(1 1 1) SnZnCu2Te2Se2 surface in C2, monoclinic by r²SCAN+rVV10 => surface energy σ 0.51 J/m²
Ba5Y8Mn4O21 in I4/m, (121) surface by r²SCAN+U (remark: may be polar) => surface energy σ 1.13 J/m²